[LDA] PdAu₂CuIn₂ (No. 156) (remark: doubtful: it includes the strain energy of another functional's geometry): E_form = -0.19 eV atom⁻¹
[HSE06] Y₃ScGa₄O₁₂ (No. 6): E_form = -2.83 eV atom⁻¹
[r²SCAN+rVV10] Hf7W6O30 (P3): E_form = -2.92 eV atom⁻¹
[PET-OMat-S (machine-learned potential)] Hf₂Mn₆B (No. 225): E_form = -0.09 eV atom⁻¹
[LAK] HfSnS₄ (No. 12) (remark: doubtful: it includes the strain energy of another functional's geometry): E_form = -1.12 eV atom⁻¹
[LDA] CaZnGa₃ (No. 119): E_form = -0.41 eV atom⁻¹
[PBEsol] LaMo2Si2C (P4/mmm): E_form = -0.55 eV atom⁻¹
[PET-OMat-S (machine-learned potential)] Hf₃ScSb₂ (No. 115): E_form = -0.42 eV atom⁻¹
[r²SCAN+rVV10] La₂Co₂ZnCd (No. 164) (remark: doubtful: a missing or small moment may come from starting with too little spin, or none): E_form = 0.09 eV atom⁻¹
[PBEsol] PuFe₃B₂ (No. 191) (remark: doubtful): E_form = -0.47 eV atom⁻¹
[HSE06] Ca₂Cr₂O₅ (No. 123) (remark: not the ground state): E_form = -2.46 eV atom⁻¹
[RPA@PBEsol] PtMn₇ (No. 187) (remark: doubtful: it includes the strain energy of another functional's geometry): E_form = -0.03 eV atom⁻¹
[LDA] MoClI₃ (No. 186) (remark: doubtful: it includes the strain energy of another functional's geometry): E_form = -0.44 eV atom⁻¹
[r2SCAN] Cu₄Al₃Sn₃ (No. 156): E_form = -0.03 eV atom⁻¹
[rev-vdW-DF2] ZrAu₂ (No. 65) (remark: doubtful: it includes the strain energy of another functional's geometry): E_form = -0.56 eV atom⁻¹
[HSE06+D3(BJ)] HgSbAs (No. 160) (remark: doubtful: it includes the strain energy of another functional's geometry): E_form = 0.12 eV atom⁻¹